We ran DFT (PBE) on C3 Si2 W1 [Imm2] and found that its calculated bandgap energy is 0.00 eV.

In experiments on CuCl (F-43m), the band gap is 3.4 eV (direct). When copper(I) chloride (CuCl) [P4/nmm] is calculated with PBE+D3(BJ), the calculated bandgap energy is 0.95 eV.

In experiments on Nb2O5 (U3O8 type), the band gap is 3.3 eV. We ran r2SCAN meta-GGA on Nb2O5 [Pbam] and found that its calculated bandgap energy is 3.02 eV.

We ran DFT (PBE) on InGa2P3 [R3] and found that its calculated bandgap energy is 1.03 eV.

We ran DFT (PBE) on GST124 (GeSb2Te4) [R-3m] (under biaxial strain of +1% in the (10-10) plane) and found that its calculated bandgap energy is 0.00 eV.

We ran HSE06@PBE on Hg1 O6 Sn2 Zn1 [R3] (under biaxial strain of +2.4% in the (0001) plane) and found that its calculated bandgap energy is 1.76 eV.

In experiments on InF3 (R-3c) at ambient pressure, the band gap is 8.2 eV. When indium fluoride (InF3) [R-3c] (P = 12 GPa) is calculated with r2SCAN meta-GGA, the calculated bandgap energy is 5.21 eV.

We ran DFT (PBEsol) on Al3 As2 In1 P2 [Pmm2] and found that its calculated bandgap energy is 1.04 eV.